{"compound": "TaSe2", "space_group": "R3m", "system": "at 6 GPa", "method": "BEEF-vdW", "stiffness matrix element C13 [GPa]": 30.27, "stiffness matrix element C33 [GPa]": 112.3, "stiffness matrix element C44 [GPa]": 24.90, "Poisson's ratio from the Hill-averaged bulk and shear moduli": 0.275}
{"compound": "Fe2C", "space_group": "I4/mcm", "method": "BEEF-vdW", "magnetization M [Bohr magnetons per atom]": 1.25, "expt.": "Fe2C (ε): saturation moment per atom 1.15 μB"}